Computed values

We ran r²SCAN on Y2Pd6Si (Fm-3m) and found that its unscreened plasma energy of the conduction electrons is 2.74 eV, its lowest bulk plasmon energy is 10.77 eV, its percentage of solar radiation absorbed by an opaque slab is 43 %, its visible transmittance T_vis at a film thickness of 10 nm is 26 % and its mean ε2 over 800–2500 nm (interband only, no Drude term) is 46.
When LaCoBN (P4/nmm) is calculated with r²SCAN, the N(E_F) is 0.19 per eV per atom.
When Rh2ZnSn (P4/mmm) is calculated with r²SCAN, the 450 nm reflectance is 48 %, the 550 nm reflectance is 46 %, the 633 nm reflectance is 51 % and the 650 nm reflectance is 52 %.
When Sc2Ru3Si (P63/mmc) is calculated with r²SCAN, the formation energy is -0.62 eV atom⁻¹.